{"compound": "(33-68)[1-100] symmetric tilt GB in hcp Ru", "method": "r²SCAN + Landauer transport", "remark": "this method missed its lab check; may not be converged", "area-normalized resistance [fΩ m²]": 0.656, "mean electron reflection probability [%]": 53.1, "G/A (Landauer) [×10¹⁵ S/m²]": 0.8094}
{"compound": "O-decorated interface (3.4 O/nm²) between two C40 TaSi2(0001) crystals", "system": "listed in order from bottom to top, close-packed rows aligned in plane", "method": "PBEsol + Landauer transport", "remark": "the same calculation in r2SCAN missed its lab check on sharp joins of pure metals; an idealized interface", "area-normalized resistance [fΩ m²]": 2.27, "mean electron reflection probability [%]": 44.1, "G/A (Landauer) [×10¹⁵ S/m²]": 0.1941}
{"compound": "the (31-41) twin boundary in AlB2-type TiB2", "method": "PBEsol + Landauer transport", "remark": "the same calculation in r2SCAN missed its lab check on pure metals' clean boundaries; its magnetic state is unsure", "area-normalized resistance [fΩ m²]": 3.76, "mean electron reflection probability [%]": 56.4, "G/A (Landauer) [×10¹⁵ S/m²]": 0.1498}
{"compound": "Σ19 (331)[1-10] symmetric tilt grain boundary in fcc Al", "method": "PBEsol + Landauer transport", "remark": "the same calculation in r2SCAN missed its lab check", "area-normalized resistance [fΩ m²]": 0.339, "mean electron reflection probability [%]": 33.0, "G/A (Landauer) [×10¹⁵ S/m²]": 0.9751}
{"compound": "asymmetric 22.6° grain boundary (13 -11 3)/(7 13 -9) (Σ13) in bcc Mo", "method": "PBEsol + Landauer transport", "remark": "the same calculation in r2SCAN missed its lab check", "area-normalized resistance [fΩ m²]": 0.864, "mean probability of electron backscattering into the (13 -11 3) grain for incidence from that grain [%]": 51.0, "mean probability of electron backscattering into the (7 13 -9) grain for incidence from that grain [%]": 51.9, "G/A (Landauer) [×10¹⁵ S/m²]": 0.5960}
{"compound": "Σ77 (8-23)[11-2] symmetric tilt grain boundary in CsCl-type NiAl", "method": "PBEsol + Landauer transport", "remark": "the same calculation in r2SCAN missed its lab check on pure metals' clean boundaries", "area-normalized resistance [fΩ m²]": 0.528, "mean electron reflection probability [%]": 35.0, "G/A (Landauer) [×10¹⁵ S/m²]": 0.6627}
{"compound": "the bcc Mo(110) / D022 Al3Ti(112) junction", "system": "listed from the bottom up, matched at 12:3 surface cells, strained by up to 0.8%, close-packed rows parallel", "method": "PBEsol + Landauer transport", "remark": "the same calculation in r2SCAN missed its lab check on sharp joins of pure metals; an idealized interface", "area-normalized resistance [fΩ m²]": 1.70, "mean electron reflectivity seen from the lower Mo [%]": 73.3, "average reflection probability of electrons arriving from the overlying Al3Ti [%]": 36.9, "G/A (Landauer) [×10¹⁵ S/m²]": 0.3247}
{"compound": "fcc Ir(111) leads across roughly 10 Å of liquid-quenched TiN", "system": "energy minimum of 3 small configurations, bottom-up stacking, close-packed rows parallel, lead orientations aligned", "method": "PBEsol with spin–orbit coupling + Landauer transport", "remark": "the same calculation in r2SCAN missed its lab check on sharp joins of pure metals; a learned potential made the glass; the film is partly ordered", "area-normalized resistance [fΩ m²]": 4.52, "mean electron reflection probability [%]": 89.1, "G/A (Landauer) [×10¹⁵ S/m²]": 0.1970}
{"compound": "60-degree asymmetric grain boundary joining (1 2 0) and (-1 5 0) planes in TiSi2 with the C54 structure", "system": "axis convention a < b < c", "method": "r²SCAN + Landauer transport", "remark": "this method missed its lab check on pure metals' clean boundaries", "area-normalized resistance [fΩ m²]": 1.95, "mean probability of electron backscattering into the (1 2 0) grain for incidence from that grain [%]": 55.5, "mean probability of electron backscattering into the (-1 5 0) grain for incidence from that grain [%]": 53.9, "G/A (Landauer) [×10¹⁵ S/m²]": 0.2809}
{"compound": "Co substituting for Si at the asymmetric 61.9° grain boundary (1 -5 5)/(-7 -1 1) (Σ17) in fluorite CoSi2", "system": "most favorable arrangement found at an antisite density of 3.96 nm⁻²", "method": "PBEsol + Landauer transport", "remark": "the same calculation in r2SCAN missed its lab check on pure metals' clean boundaries; may depend on the cell's size; without spin, though a magnetic state lies lower; may not be converged", "area-normalized resistance [fΩ m²]": 3.11, "mean probability of electron backscattering into the (1 -5 5) grain for incidence from that grain [%]": 71.5, "mean probability of electron backscattering into the (-7 -1 1) grain for incidence from that grain [%]": 71.3, "G/A (Landauer) [×10¹⁵ S/m²]": 0.2295}
{"compound": "Σ13 (320)[001] symmetric tilt grain boundary in CsCl-type IrAl", "method": "PBEsol with spin–orbit coupling + Landauer transport", "remark": "the same calculation in r2SCAN missed its lab check on pure metals' clean boundaries; may not be converged", "area-normalized resistance [fΩ m²]": 7.48, "mean electron reflection probability [%]": 69.7, "G/A (Landauer) [×10¹⁵ S/m²]": 0.09322}
{"compound": "Σ55 (756)[11-2] symmetric tilt grain boundary in fcc Rh", "method": "r²SCAN + Landauer transport", "remark": "this method missed its lab check", "area-normalized resistance [fΩ m²]": 0.295, "mean electron reflection probability [%]": 39.7, "G/A (Landauer) [×10¹⁵ S/m²]": 1.343}
{"compound": "Σ5 (210)[001] symmetric tilt grain boundary in θ-CuAl2", "method": "PBEsol + Landauer transport", "remark": "the same calculation in r2SCAN missed its lab check on pure metals' clean boundaries; may include another fault beside the boundary", "area-normalized resistance [fΩ m²]": 0.559, "mean electron reflection probability [%]": 34.5, "G/A (Landauer) [×10¹⁵ S/m²]": 0.6175}
{"compound": "the Σ9 (221)[1-10] symmetric tilt grain boundary in rock-salt ZrN", "method": "PBEsol + Landauer transport", "remark": "the same calculation in r2SCAN missed its lab check on pure metals' clean boundaries", "area-normalized resistance [fΩ m²]": 1.64, "mean electron reflection probability [%]": 65.5, "G/A (Landauer) [×10¹⁵ S/m²]": 0.3987}
{"compound": "the fcc Cu(001) / bcc W(001) junction", "system": "listed from the bottom up, matched at 8:5 surface cells, strained by up to 0.5%, each crystal's close-packed rows turned from the last one's by 18°", "method": "LAK + Landauer transport", "remark": "the same calculation in r2SCAN missed its lab check; an idealized interface", "area-normalized resistance [fΩ m²]": 1.52, "mean electron reflectivity seen from the lower Cu [%]": 65.5, "1 − T̄ for electrons incident from the upper W (T̄ = mean transmission probability) [%]": 50.8, "G/A (Landauer) [×10¹⁵ S/m²]": 0.3835}
{"compound": "Σ31 (7-32)[11-2] symmetric tilt grain boundary in bcc Nb", "method": "PBEsol + Landauer transport", "remark": "the same calculation in r2SCAN missed its lab check", "area-normalized resistance [fΩ m²]": 0.513, "mean electron reflection probability [%]": 49.6, "G/A (Landauer) [×10¹⁵ S/m²]": 0.9665}
{"compound": "bcc Mo(110) / one sheet of graphene / bcc Mo(110) junction", "system": "bottom-up order, 6:8:6 commensurate surface cells, strain magnitude ≤ 2.3%, twist of 7° then 7° between successive close-packed rows, sheet zigzag rows taken as its close-packed rows", "method": "LAK + Landauer transport", "remark": "the same calculation in r2SCAN missed its lab check on sharp joins of pure metals; an idealized interface; a layer is distorted or partly rebuilt", "area-normalized resistance [fΩ m²]": 3.12, "mean electron reflection probability [%]": 77.8, "G/A (Landauer) [×10¹⁵ S/m²]": 0.2498}
{"compound": "Σ31 (7-32)[11-2] symmetric tilt grain boundary in bcc Ta", "method": "PBEsol + Landauer transport", "remark": "the same calculation in r2SCAN missed its lab check", "area-normalized resistance [fΩ m²]": 0.597, "mean electron reflection probability [%]": 51.6, "G/A (Landauer) [×10¹⁵ S/m²]": 0.8641}
{"compound": "(110)_bcc//(111)_fcc W/Ir interphase boundary", "system": "stack given from the bottom upwards, 14:15 matched surface cells, coherency strain up to 1.4%, azimuthal misorientation 11° between successive crystals' close-packed rows", "method": "PBEsol + Landauer transport", "remark": "the same calculation in r2SCAN missed its lab check; an idealized interface", "area-normalized resistance [fΩ m²]": 1.30, "mean electron reflectivity seen from the lower W [%]": 47.1, "1 − T̄ for electrons incident from the upper Ir (T̄ = mean transmission probability) [%]": 75.2, "G/A (Landauer) [×10¹⁵ S/m²]": 0.4704}
{"compound": "the L12 Al3Sc(111) / 11 atomic planes of Ta-terminated rock-salt TaN(111) / L12 Al3Sc(111) junction", "system": "listed from the bottom up, matched at 4:13:4 surface cells, strained by up to 2.1%, each crystal's close-packed rows turned from the last one's by 14° then 14°, the two leads twinned", "method": "PBEsol + Landauer transport", "remark": "the same calculation in r2SCAN missed its lab check on sharp joins of pure metals; an idealized interface", "area-normalized resistance [fΩ m²]": 4.20, "mean electron reflection probability [%]": 69.3, "G/A (Landauer) [×10¹⁵ S/m²]": 0.1649}
{"compound": "Σ33 (118)[1-10] symmetric tilt grain boundary in bcc W", "method": "PBEsol with spin–orbit coupling + Landauer transport", "remark": "the same calculation in r2SCAN missed its lab check", "area-normalized resistance [fΩ m²]": 1.19, "mean electron reflection probability [%]": 49.1, "G/A (Landauer) [×10¹⁵ S/m²]": 0.4141}
{"compound": "superlattice extrinsic stacking fault on (1 1 1) with displacement vector 1/3[-1 -1 2] on each of two planes in L12 Al3Sc", "method": "LAK + Landauer transport", "remark": "the same calculation in r2SCAN missed its lab check on pure metals' clean boundaries", "area-normalized resistance [fΩ m²]": 0.848, "mean electron reflection probability [%]": 31.5, "G/A (Landauer) [×10¹⁵ S/m²]": 0.3715}
{"compound": "Σ43 (335)[1-10] symmetric tilt grain boundary in CsCl-type RhAl", "method": "r²SCAN + Landauer transport", "remark": "this method missed its lab check on pure metals' clean boundaries; may not be converged", "area-normalized resistance [fΩ m²]": 2.68, "mean electron reflection probability [%]": 53.1, "G/A (Landauer) [×10¹⁵ S/m²]": 0.1981}
{"compound": "the asymmetric 61.9° grain boundary (1 -5 5)/(-7 -1 1) (Σ17) in fluorite NiSi2", "method": "LAK + Landauer transport", "remark": "the same calculation in r2SCAN missed its lab check on pure metals' clean boundaries", "area-normalized resistance [fΩ m²]": 4.23, "mean probability of electron backscattering into the (1 -5 5) grain for incidence from that grain [%]": 69.3, "mean probability of electron backscattering into the (-7 -1 1) grain for incidence from that grain [%]": 67.8, "G/A (Landauer) [×10¹⁵ S/m²]": 0.1619}